Compound, Symmetry, System, Functional, Remark, Result
C-type Y2O3, -, "Y vacancy (V_{Y}), on the Y site with 6 O neighbours at a mean 2.28 Å, net spin 1 μB at charge 0 and 0 μB at charge -1", r²SCAN, "one charge is never the lowest (negative U); such barriers missed their lab check, and real ones can be far lower", "classical activation energy for electron capture at charge 0, from the CC diagram 0.76 eV; Marcus electron-capture barrier, q = 0 1.01 eV"
cobalt interstitial in amorphous MgSiO3, -, "charge 0, mean over cells", r2SCAN+rVV10 on r2SCAN geometries, not checked against measurements; a learned potential made the glass, "effective migration barrier over 10 Å, measured from the lowest site 1.43 eV"
an N vacancy near the interface of h-BN on monolayer WSe2, -, "1.9 Å into the h-BN from interface 1, at a site bonded to 3 B", HISS, one site in one model; one charge is only metastable; includes a wider rearrangement of the stack; not converged with the cell's size; the same calculation in HSE06 missed its lab check, +1/0 transition energy above the valence-band top of single-layer WSe2 1.91 eV
Mo2Cl10 crystal, -, "molecular crystal, space group P21/c, 4 formula units per primitive cell", rev-vdW-DF2, the crystal's electronic state is unsure, ρ_calc 3.030 g/cm3; lattice repeat distance along the unique axis 11.401 Å
GaP, F-43m, "in shear on (111) along [1-10], other stresses relaxed", r²SCAN, -, energy increase ΔE relative to the unsheared crystal at 1.4% shear strain 0.6 meV atom⁻¹; energy increase ΔE relative to the unsheared crystal at 3.5% shear strain 3.7 meV atom⁻¹; energy increase ΔE relative to the unsheared crystal at 7% shear strain 14.7 meV atom⁻¹; energy increase ΔE relative to the unsheared crystal at 10.5% shear strain 32.8 meV atom⁻¹; energy increase ΔE relative to the unsheared crystal at 14% shear strain 57.2 meV atom⁻¹; energy increase ΔE relative to the unsheared crystal at 17.5% shear strain 87.6 meV atom⁻¹
clean TiN(100), -, "band of the rock of CH3 bonded to Si (mixed with the antisymmetric Si-C stretch of CH3 bonded to Si; the 2nd highest in wavenumber of 3 such; one mode per cell) at the reacting site after the step SiMe3Cl → SiMe3* + Cl*, 1.2 nm² cell", GGA-PBEsol, not checked against measurements; the product may have lower forms, "integrated IR absorption intensity per cell, polarised along the surface normal 0.0 km/mol"
gas-phase TS connecting AlH(CH3)2 + (CH3)3CNH2 with AlH((CH3)3CNH)(CH3) + CH4 by protolysis, -, singlet path, ωB97X-D3(BJ), -, length of the breaking Al–C bond 2.17 Å; Mayer bond order of the breaking Al–C bond 0.59; length of the breaking H–N bond 1.36 Å; Mayer bond order of the breaking H–N bond 0.36; distance between the Al and N atoms of the bond being made 1.91 Å; Mayer bond order of the forming Al-N bond 0.69
a-InGaZnO (In:Ga:Zn = 2:1:1), -, "O atom (bonded to 2 In and 2 Zn; 3.97 Å from the defect) at an O vacancy holding one H (charge -1; as H on metal; the missing O was bonded to 2 In and 1 Ga; nearest metals In at 2.0 Å, In at 2.1 Å, Ga at 2.1 Å, Zn at 2.7 Å and Zn at 3.2 Å)", LAK on r2SCAN geometries, "such values missed their lab check; a learned potential made the glass; it may ionize in a larger cell; metals trap two of the electrons, and in HSE06 such forms are almost never as stable as charge +1", electric quadrupole coupling constant C_Q of the O-17 nucleus -3.81 MHz
"adsorbed AlHCl → adsorbed AlH + adsorbed Cl on η2-CuAl(001) with Al/Cu termination, lattice axes labelled so that b < c < a", -, -, RPBE//rev-vdW-DF2, the saddle has no imaginary mode on a rigid slab, reaction barrier measured from the adsorbed reactant 0.51 eV
amorphous indium zinc oxide with an atomic In:Zn ratio of 1:5, -, "O atom (neighbours Zn at 1.90 Å (which has 4 O), Zn at 2.02 Å (3 O), In at 2.10 Å (6 O), In at 2.37 Å (4 O); 3.08 Å from the defect) at an O vacancy holding one H (charge -1; as H on metal; the missing O was bonded to 4 Zn; nearest metals Zn at 1.9 Å, Zn at 1.9 Å, Zn at 2.0 Å, Zn at 2.5 Å and In at 3.0 Å)", r²SCAN, "such values missed their lab check; a learned potential made the glass; it may ionize in a larger cell; metals trap two of the electrons, and in HSE06 such forms are almost never as stable as charge +1", electric quadrupole coupling constant C_Q of the O-17 nucleus 2.91 MHz; η (EFG) 0.67
transition state for gas-phase addition of HF to RuO4 to form RuO3(OH)F, -, singlet path, ωB97X-D3(BJ), -, imaginary frequency magnitude 739 cm-1; sum of Hirshfeld charges on the atoms of the first reactant 0.18 e
monoclinic (P21/c) ZrO2 with Pr on 12.5% of the cation sites and compensating vacancies on 3.12% of the O sites, -, "stress-free, one quasi-random Zr28Pr4O62 cell", r2SCAN+rVV10, -, crystal density 5.889 g/cm3; effective polar vibrational mode frequency 327 cm-1
SiBr3CH3(ads) → SiBr2CH3(ads) + Br(ads) on hexagonal MoSi2(10-11) (Si termination), -, -, optB88-vdW//rev-vdW-DF2, not checked against measurements; the surface itself rearranges, reaction energy with each species adsorbed separately -0.82 eV
third intermediate in the aqueous cleavage of the Ge-N bond of GeF3-NH2 (a cluster model of the oxidised surface of a nitride of Ge) by acid hydrolysis with H3O⁺, -, "3 further explicit waters, etchant at 1 mol/L, associative path; at this point: adduct", B3LYP-D4/C-PCM, -, Ge(central)–N(leaving) bond length 1.988 Å
4H-SiC (space group P6₃mc) in which Ti replaces 2.78% of the C atoms (1.3×10²¹ cm⁻³), -, "periodic array of neutral dopants, site beside 4 Si (quasi-cubic), at the undoped r2SCAN lattice, site symmetry m, no spin-orbit coupling", LAK on r2SCAN geometries, not checked against measurements; the conduction band edge is ill-defined, doping-induced energy shift of the fourth-lowest CBM-derived level 0.491 eV; spectral weight of the fourth-lowest split conduction-band-edge level 31 %
amorphous gallium zinc oxide with an atomic Ga:Zn ratio of 2:1, -, "O atom (of a hydroxyl; neighbours Ga at 1.91 Å (which has 5 O), Zn at 1.93 Å (4 O); H at 0.984 Å; 0.98 Å from the defect) at interstitial H (charge +1; as a hydroxyl; nearest metals Ga at 2.4 Å, Ga at 2.5 Å, Zn at 2.5 Å, Ga at 2.6 Å and Ga at 3.4 Å), 1 eV broadening, energy scale calibrated to ZnO's measured peak", LAK with a full core hole on r2SCAN geometries, such values missed their lab check; a learned potential made the glass; includes a lasting rearrangement of the glass, "oxygen K-edge XAS onset (0.25 Mb cross-section threshold) 533.90 eV; O K-edge XAS intensity-weighted average energy (IWAE, 528–548 eV) 539.97 eV; photon energy of the 1st of 4 absorption maxima at the oxygen K edge 537.3 eV; O K-edge absorption peak energy (2nd of 4 peaks) 540.5 eV; hν at O K-edge XAS peak 3 of 4 542.8 eV; location of the 4th of 4 maxima in the O K-edge absorption cross-section 546.6 eV"
amorphous indium gallium oxide with an atomic In:Ga ratio of 1:5, -, "Ga atom (bonded to 5 O; 2.34 Å from the defect) at interstitial H (charge +1; as a hydroxyl; nearest metals Ga at 2.3 Å, Ga at 2.5 Å, Ga at 2.7 Å, In at 2.9 Å and In at 3.1 Å)", r²SCAN, "not checked against measurements; a learned potential made the glass; without the cell's charged background, about 0.2 eV higher per unit of positive charge; with the core hole its sign may differ", "initial-state Ga 1s core-level binding energy shift relative to the Ga average in the defect-free film -0.23 eV; Ga 1s binding energy shift in the initial-state approximation, relative to the same atom without the defect 0.21 eV"
the reaction CHC* → C2* + H* on Si/Ti-terminated Ti5Si3(0001), -, -, harmonic transition-state theory on optB88-vdW//rev-vdW-DF2, the same calculation in rev-vdW-DF2 missed its lab check on barriers; the program warned about an electronic state, base-10 logarithm of the forward reaction rate constant in s⁻¹ at 200 °C 0.3; base-10 logarithm of the forward reaction rate constant in s⁻¹ at 300 °C 2.6; base-10 logarithm of the forward reaction rate constant in s⁻¹ at 400 °C 4.2
β-Ga2O3, C2/m, "N on O's site next to S on O's site, charge +3, on the O site with 3 Ga at 1.84 to 1.94 Å", r²SCAN, -, Bader partial charge q on one oxygen atom lying 2.0 Å from the defect center -1.22 e; Ga Bader charge averaged over 2 atoms located 2.5 Å from the center of the defect 1.83 e; Bader partial charge q on one gallium atom lying 2.6 Å from the defect center 1.92 e; Bader partial charge q on one oxygen atom lying 2.7 Å from the defect center -1.30 e; Bader partial charge q on one gallium atom lying 2.8 Å from the defect center 1.98 e; Bader partial charge q on one gallium atom lying 3.2 Å from the defect center 1.91 e
the gas-phase silylation NiCl2 + SiHCl3 → Ni(SiCl3)Cl + HCl, -, -, ωB97X-D3(BJ), an atom bridges the metal and another atom in the product, "Ni-Si distance (new bond, first product) 2.06 Å; Mayer bond index for the Ni-Si bond formed in the first product 1.08; Hirshfeld partial charge on the Ni atom of the first product 0.05 e"
reaction SiH3CH3* → CH3* + SiH3* on Si-terminated MnP-type RhSi(011) (axes b < a < c) precovered with 4.4 CH2CHCH2 per nm², -, 1.58 nm² cell, RPBE//rev-vdW-DF2, "the barrier may be too high, as the path starts above the reactants' lowest state; the layer rearranges into a higher form than its reference, and a lower one may exist", apparent activation energy relative to the gas-phase reactant 6.07 eV
HI adsorbed on Si-terminated NbSi2(10-12) precovered with 5.2 I per nm², -, 1.53 nm² cell, optB88-vdW//rev-vdW-DF2, the same calculation in rev-vdW-DF2 missed its lab check on clean surfaces, E_ads (negative if bound) -0.59 eV; weakening of adsorption relative to the clean surface (positive if weaker) -0.22 eV
diffusion of the pair of substitutional Ti and a vacancy on Al sites along the (211) twin boundary in θ-CuAl2, -, -, GGA-PBEsol, not checked against measurements, E_segr vs the same defect in bulk CuAl2 (<0 = bound) -0.30 eV
aminated m-HfO2(001) with 3.8 bridging NH2/nm² and 3.8 bridging OH/nm², -, "F atom (in F2N; bonded to N; F-N 1.39 Å) of reacted NF3 (split into F2N (on N) and F (on Hf)), coverage 0.95 per nm²", r2SCAN ΔSCF on r2SCAN+rVV10 geometries, "its lab check passed, but had no case like this; the surface is metastable, as it has a lower form; other products may be lower; less sure, as electrons probably drifted into a level that the hole pulls down", "EB(F 1s) (adsorbate-free surface E_vac = 0, calibrated to one experimental line) 692.25 eV"